Simulation summary

Calculations on a 4-layer stack of BN in Ab Bc Cb Ba stacking (sites lettered from the bottom, anions in capitals) with DFT-LDA (remark: not checked against measurements) yield a difference in mean electrostatic potential at the atomic sites (layer 2 minus layer 1, counted from the bottom) of 161.3 mV, a difference in mean electrostatic potential at the atomic sites (layer 3 minus layer 2, counted from the bottom) of 7.0 mV and a difference in mean electrostatic potential at the atomic sites (layer 4 minus layer 3, counted from the bottom) of 129.3 mV. With HSE06 on r²SCAN+rVV10 geometries, we obtain for a 5-layer stack of MoS2 in AbA BcB CbC AcA CaC stacking (sites lettered from the bottom, anions in capitals) (remark: not checked against measurements) a difference in mean electrostatic potential at the atomic sites (layer 2 minus layer 1, counted from the bottom) of -43.8 mV, a difference in mean electrostatic potential at the atomic sites (layer 3 minus layer 2, counted from the bottom) of 0.2 mV, a difference in mean electrostatic potential at the atomic sites (layer 4 minus layer 3, counted from the bottom) of 51.0 mV and a difference in mean electrostatic potential at the atomic sites (layer 5 minus layer 4, counted from the bottom) of -6.7 mV.